Simulation summary

Calculations on the band of the Ge-H stretch of GeH bonded to three Si (one mode per cell) at the reacting site before the step Cl* + H* → HCl(g) (at two top atoms that face each other across a trough (Ge-Cl and Ge-H)) on Si(110) covered with hydrogen except at the reacting site (cell area 1.3 nm²) with rev-vdW-DF2 (remark: not checked against measurements) yield a per-cell infrared absorption intensity for light polarized normal to the surface of 7.9 km/mol. With rev-vdW-DF2, we obtain for the band of the Mo-O stretch of O bonded to Hf and Mo (one mode per cell) at the reacting site after the step O-MoO2Cl* + H2O → O-MoO2(OH)* + HCl (earlier: MoO2Cl2 binds at O-H and loses Cl as HCl) on hydroxylated m-HfO2(-111) with 2.3 terminal and 2.3 bridging OH groups per nm² (cell area 1.3 nm²) (remark: not checked against measurements; the product may have lower forms) a per-cell infrared absorption intensity for light polarized normal to the surface of 25 km/mol. With rev-vdW-DF2, we obtain for the band of the bend of OH bonded to Si (mixed with the Si-O stretch of OH bonded to Si; motion of the slab's own bonds; one mode per cell) at the reacting site before the step O-H* + Hf(OEt)4 → O-Hf(OEt)3* + EtOH on SiO2(101) (α-cristobalite, 4.9 single silanols/nm²) (cell area 1.6 nm²) (remark: not checked against measurements) a per-cell infrared absorption intensity for light polarized normal to the surface of 11 km/mol. With rev-vdW-DF2, we obtain for the band of the S-H stretch of weakly hydrogen-bonded SH bonded to Ge (the lower in wavenumber of 2 such; one mode per cell) at the reacting site after the step S-H* + Hf(NMe2)4 → S-Hf(NMe2)3* + HNMe2 on Ge(100)-(2×1), with one SH and one H on each dimer, and every SH on the same side of the row (1.3 nm² cell) (remark: not checked against measurements; the product may have lower forms) a per-cell infrared absorption intensity for light polarized normal to the surface of 3.4 km/mol. Calculations on the band of the skeletal bend at Mo bonded to Cl and three O (mixed with the skeletal bend at In bonded to six O; In-O stretch of O bonded to In and Mo; 2 modes per cell) at the reacting site after the step O-H* + MoO2Cl2 → O-MoO2Cl* + HCl on hydroxylated cubic bixbyite In2O3(111) at a bridging OH coverage of 3.4 per nm² (cell area 1.8 nm²) with rev-vdW-DF2 (remark: not checked against measurements; the product may have lower forms) yield a per-cell infrared absorption intensity for light polarized normal to the surface of 0.6 km/mol. Calculations on the band of the symmetric C-H stretch of CH3 bonded to Pt (3 modes per cell) at the reacting site after the step Pt(MeCp)Me3 → C9H15Pt* + H* (Pt(MeCp)Me3 dissociates at a C-H bond of the ring's methyl) on clean Ru(0001) surface (cell area 1.0 nm²) with DFT-PBEsol (remark: not checked against measurements; the product may have lower forms) yield a per-cell infrared absorption intensity for light polarized normal to the surface of 22 km/mol. Calculations on the band of the antisymmetric deformation of CH3 bonded to N (mixed with the antisymmetric deformation of CH3 bonded to Si; 4 modes per cell) at the reacting site before the step O-H* + O-SiMe2(NMe2)* → (O)2SiMe2* + HNMe2 (earlier: SiMe2(NMe2)2 binds at O-H and loses NMe2 as HNMe2) on hydroxylated α-Al2O3(0001), with 15.3 bridging OH per nm² (1.4 nm² cell) with rev-vdW-DF2 (remark: not checked against measurements) yield a per-cell infrared absorption intensity for light polarized normal to the surface of 12 km/mol. Calculations on the band of the free N-H stretch of hydrogen-bonded NH2 bonded to Ga (one mode per cell) at the reacting site after the step N-H* + HfCl4 → N-HfCl3* + HCl on (10-10) surface of GaN with one NH2 group bonded to each outermost gallium and one hydrogen atom to each outermost nitrogen (cell area 1.0 nm²) with r2SCAN+rVV10 (remark: not checked against measurements; the product may have lower forms) yield a per-cell infrared absorption intensity for light polarized normal to the surface of 0.0 km/mol. With rev-vdW-DF2, we obtain for the band of the up-and-down vibration of H bonded to three Rh (4 modes per cell) at the reacting site after the step SiH3* → SiH2* + H* (earlier: SiH4 dissociates at its bond to H) on bare Rh(111) (1.0 nm² cell) (remark: not checked against measurements; two H had left the Si atom beforehand, which the equation doesn't show; the product may have lower forms) a per-cell infrared absorption intensity for light polarized normal to the surface of 0.2 km/mol. With r2SCAN+rVV10, we obtain for the band of the C-C stretch of CH3 bonded to C (mixed with the C-C stretch of C bonded to three C and Ru; the lower in wavenumber of 2 such; one mode per cell) at the reacting site after the step Ru(dmbd)(CO)3 → Ru(dmbd)(CO)2* + CO* (dmbd = 2,3-dimethylbutadiene) on clean Mo(110) surface (cell area 1.1 nm²) (remark: not checked against measurements; the product may have lower forms) a per-cell infrared absorption intensity for light polarized normal to the surface of 2.0 km/mol. Calculations on the band of the scissor of NH2 bonded to Si (the lower in wavenumber of 2 such; one mode per cell) at the reacting site after the step N-H* + Hf(NMe2)4 → N-Hf(NMe2)3* + HNMe2 on (10-10) face of beta-Si3N4 carrying 4.5 NH2 sites and 4.5 NH sites per nm² (cell area 1.3 nm²) with rev-vdW-DF2 (remark: not checked against measurements; the product may have lower forms) yield a per-cell infrared absorption intensity for light polarized normal to the surface of 12 km/mol. With DFT-PBEsol, we obtain for the band of the bend of OH bonded to two Zr (the higher in wavenumber of 2 such; one mode per cell) at the reacting site before the step O-HfCl3* + H2O → O-HfCl2(OH)* + HCl (earlier: HfCl4 binds at O-H and loses Cl as HCl) on hydroxylated (-111)-oriented monoclinic ZrO2 surface with 4.5 × 10¹⁴ bridging OH/cm² (cell area 1.3 nm²) (remark: not checked against measurements; rough, from few k-points) an IIR per cell (in-plane, x + y) of 85 km/mol. Calculations on the band of the bend of OH bonded to Ga and In (the 3rd highest in wavenumber of 3 such; one mode per cell) at the reacting site after the step O-H* + O-SiH2(NEt2)* → (O)2SiH2* + HNEt2 (earlier: SiH2(NEt2)2 binds at O-H and loses NEt2 as HNEt2) on amorphous InGaZnO4 with 6.9 OH per nm² (1.2 nm² cell) with r2SCAN+rVV10 (remark: not checked against measurements; one small patch, and a learned potential made the glass; the product may have lower forms) yield a per-cell infrared absorption intensity for light polarized normal to the surface of 0.4 km/mol. Calculations on the band of the C-H stretch of CH3 bonded to N (2 modes per cell) at the reacting site after the step SiMe3(NMe2) → SiMe3* + NMe2* on bare Cu(100) (1.0 nm² cell) with rev-vdW-DF2 (remark: not checked against measurements; the product may have lower forms) yield a per-cell infrared absorption intensity for light polarized normal to the surface of 26 km/mol. With r2SCAN+rVV10, we obtain for the band of the antisymmetric Ti-N stretch of NH bonded to three Ti (mixed with the antisymmetric Ti-N stretch of N bonded to Mo and three Ti; 13 modes per cell) at the reacting site after the step N-H* + MoO2Cl2 → N-MoO2Cl* + HCl on TiN(111) with a full layer of NH in place of the next N layer (cell area 0.9 nm²) (remark: not checked against measurements; an idealized termination; the product may have lower forms; less sure, as it couples to atoms that were held) a per-cell infrared absorption intensity for light polarized normal to the surface of 0.9 km/mol. With r2SCAN+rVV10, we obtain for the band of the skeletal bend at C bonded to three C and Ru (mixed with the C-C stretch of CH2 bonded to two C; skeletal bend at CH bonded to two C and Ru; the lower in wavenumber of 2 such; one mode per cell) at the reacting site after the step Ru(EtCp)2 → C14H17Ru* + H* (Ru(EtCp)2 dissociates at a C-H bond of an ethyl's CH3) on clean Ir(111) surface (cell area 1.0 nm²) (remark: not checked against measurements; the product may have lower forms) a per-cell infrared absorption intensity for light polarized normal to the surface of 0.3 km/mol. Calculations on the band of the Si-H stretch of SiH bonded to three Si (one mode per cell) at the reacting site after the step PH3(g) → PH2* + H* (at the two atoms of one dimer (bare Si and bare Si)) on clean Si0.75Ge0.25(001)-2×1 (2.4 nm² cell) with rev-vdW-DF2 (remark: not checked against measurements; the product may have lower forms) yield a per-cell infrared absorption intensity for light polarized normal to the surface of 12 km/mol.